Computed values

Ag2 Cu1 Fr3 Sb2 (No. 12)
functional: N12
orientationally averaged effective hole mass (harmonic average): 0.646 m0
modulus of rigidity (Hill average): 6.68 GPa
Young's modulus E in the Hill approximation: 17.52 GPa
Poisson's ratio (Voigt–Reuss–Hill average): 0.311
polycrystalline longitudinal sound velocity: 1.918 km/s
S-wave velocity of the polycrystalline material: 1.005 km/s

Au1 Bi1 Ni1 Sn1 (No. 156), (11-20) facet, 8.4 Å thick film
functional: HSE06
computed VBM–CBM gap: 0.00 eV